DFT results

## O* on Mo(321) at an acac* precoverage of 1.8 nm⁻², 1.67 nm² cell, acac: acetylacetonate
rev-vdW-DF2 results
remark: the layer has a lower arrangement that the search missed
minimum adsorbate–surface O–Mo distance: 1.88 angstrom